Simulation summary

crystal  space group  theory  result
tetragonal SrCaCuO2Br2  I4mm, #107  r²SCAN+rVV10 shifted to the HSE06 gap  absorption threshold for vertical transitions at α = 1 μm⁻¹ 3.43 eV; computed absorption edge offset above E_g 0.57 eV; absorption threshold for vertical transitions at α = 10 μm⁻¹ 3.54 eV; direct absorption coefficient at 589 nm 0.00 per μm; theoretical maximum power conversion efficiency of a 0.5 μm thick solar cell from direct absorption 1.3 %
monoclinic Sr6Bi3P  P2_1/c, #14  r²SCAN+rVV10  effective mass of holes at 7° to the c-axis 0.94 m_0; effective hole mass parallel to b 2.6 m_0; hole eff. mass (7° from bc-plane normal) 4.2 m_0
tetragonal Mg4TaPd5  P4/mmm, #123  DFT-r2SCAN  elastic modulus c11 202 GPa; elastic modulus c12 68.2 GPa; elastic modulus c13 98.9 GPa; elastic modulus c33 149 GPa; elastic modulus c44 75.8 GPa; elastic modulus c66 46.6 GPa
orthorhombic K2Mn3(SO4)3(OH)2·2H2O  Cmc2_1, #36  r²SCAN+U  energy above hull (E_hull) 0.0 meV/atom; density 2.88 g/cm³
rhombohedral Pb3PuO6  R-3, #148  r²SCAN+U  net spin magnetic moment including spin–orbit interaction 1.91 μB per formula unit
Nd2Fe12P7  P-6  DFT-r2SCAN  number of electrons in occupied 5d states per Nd atom 2.7; occupied Nd 5d band center relative to the Fermi level -3.40 eV; number of electrons in occupied 3d states per Fe atom 6.8; occupied Fe 3d band center relative to the Fermi level -2.81 eV; number of electrons in occupied 3p states per P atom 3.9; occupied P 3p band center relative to the Fermi level -5.14 eV
orthorhombic Ta6NbPt  Amm2, #38  DFT-r2SCAN  unscreened Drude plasma energy 4.86 eV; minimum Drude plasma frequency over polarization directions 4.18 eV; lowest plasmon frequency 22.42 eV; quasi-static Q_LSPR (−ε_1/ε_2) at 633 nm 0.42; solar absorptivity of the opaque material 32 %; T_lum (film thickness 10 nm) 18 %
hexagonal Mg3IrPd2Sn3  P-62m, #189  DFT-r2SCAN  400–700 nm absorption cross section per volume of a sphere in water in the small-particle limit 17 μm²/μm³; 700–1350 nm absorption cross section per volume of a sphere in water in the small-particle limit 5.0 μm²/μm³
monoclinic Sr2NiF8  C2/m, #12  r²SCAN+U  m*_h,∥c 1.6 m_0
orthorhombic La2MgIn3  Fmmm, #69  DFT-r2SCAN  400–700 nm absorption cross section per volume of a sphere in water in the small-particle limit 17 μm²/μm³; 700–1350 nm absorption cross section per volume of a sphere in water in the small-particle limit 4.4 μm²/μm³
Li4Pt2AlGe  P-4m2  DFT-r2SCAN  unsigned quadrupole coupling constant (QCC) of Ge 5.67 MHz; highest ν_NQR(Ge) 0.946 MHz
CaLaMnSnO6  P1  r²SCAN+U  rigidity modulus 74.2 GPa; Young's modulus E 192 GPa; Poisson's ratio ν 0.29; density 5.97 g/cm³; bulk modulus 154 GPa; elastic anisotropy index Aᵁ 0.24
monoclinic Cs2CdNp2Se6  C2/m, #12  r²SCAN+rVV10 shifted to the HSE06 gap  computed absorption edge offset above E_g 0.23 eV; absorption threshold for vertical transitions at α = 10 μm⁻¹ 2.66 eV; direct absorption coefficient at 589 nm 0.00 per μm; theoretical maximum power conversion efficiency of a 0.5 μm thick solar cell from direct absorption 12.6 %
tetragonal CsTlSeO4  I-4, #82  r²SCAN+rVV10  energy separation between the two highest valence bands 0.61 eV
rhombohedral MgZr3Co4  R-3m, #166  DFT-r2SCAN  Im ε_inter at ħω = 3 eV 19; Im ε_inter at ħω = 5 eV 10
rhombohedral Na4Sc3AlO8  R-3m, #166  DFT-r2SCAN  energy separation between the two highest valence bands 0.00 eV